Calculated properties

| crystal | symmetry | system | method | result |
|---|---|---|---|---|
| PdTiZr | P4/nmm | +0.8% biaxial strain in the (001) plane | MACE-MPA-0 (machine-learned potential) | lowest optical phonon at the zone centre (negative if imaginary) 76.70 cm⁻¹ |
| Al3InSbAs3 | P3m1 | on the lattice of GaAl3SbAs3 | PBEsol | lowest optical phonon at the zone centre (negative if imaginary) 34.93 cm⁻¹ |
| SnGa2PdCa | I4mm | on the lattice of CaPdGa2Ge | PBEsol | lowest optical phonon at the zone centre (negative if imaginary) 63.45 cm⁻¹ |
| MoRu2TiN4 | P3m1 | - | PBEsol | lowest optical phonon at the zone centre (negative if imaginary) -144.8 cm⁻¹ |
| Cu2Zr3 | I4/mmm | at 4 GPa | MACE-MPA-0 (machine-learned potential) | lowest optical phonon at the zone centre (negative if imaginary) 92.45 cm⁻¹ |
| Sn7Ge9 | P3m1 | - | PET-OMAD-S (machine-learned potential) | lowest optical phonon at the zone centre (negative if imaginary) 20.27 cm⁻¹ |
| Hg2Zn4S5Se | R3m | +2% biaxial strain in the (0001) plane | r2SCAN | lowest optical phonon at the zone centre (negative if imaginary) 20.97 cm⁻¹ |
| Lu4Ca3O9 | R32 | - | MACE-MPA-0+D3(BJ) (machine-learned potential) | lowest optical phonon at the zone centre (negative if imaginary) -105.1 cm⁻¹ |
| Mg4Cd2S5Se | R3m | - | PBEsol | lowest optical phonon at the zone centre (negative if imaginary) 28.20 cm⁻¹; mean electronic relative permittivity 4.889; long-wavelength refractive index (mean over directions) 2.211 |
| NaICl2 | C2/c | +1% biaxial strain in the (001) plane | PBEsol | lowest optical phonon at the zone centre (negative if imaginary) 27.64 cm⁻¹ |
| CSi3 | P-6m2 | +2.25% biaxial strain in the (0001) plane, other dimensions held | HSE06 | lowest optical phonon at the zone centre (negative if imaginary) 90.70 cm⁻¹ |
| Sc2S3 | R-3 | at 2 GPa | r2SCAN+D3(BJ) | lowest optical phonon at the zone centre (negative if imaginary) 131.7 cm⁻¹; mean electronic relative permittivity 7.213; long-wavelength refractive index (mean over directions) 2.686; birefringence (extraordinary less ordinary index) -0.118 |